MACE-MPA-0 (machine-learned potential) predicts that KNaSb2O6 (R3) has a K0 of 51 GPa. MACE-MPA-0 (machine-learned potential) gives Cs3CuO (P63/mmc) a K0 of 11 GPa. PET-OMat-S (machine-learned potential) gives WPN (P3m1) a K0 of 247 GPa. MACE-MPA-0 (machine-learned potential) predicts that SnGeO4 (Cmmm) has a K0 of 190 GPa. AM05 predicts that simple cubic selenium has a K0 of 79 GPa. When Se (hexagonal, P3121) is measured, the bulk modulus is 9.1 GPa (298 K). DFT (PBEsol) predicts that Sn2GeSiO8 (P-1) has a K0 of 213 GPa. SevenNet-l3i5 (machine-learned potential) predicts that NbTi3O8 (Cmmm) has a K0 of 207 GPa. PET-MAD-S 1.6 (machine-learned potential) gives Al6SbP2As3 (P31m) a K0 of 68 GPa.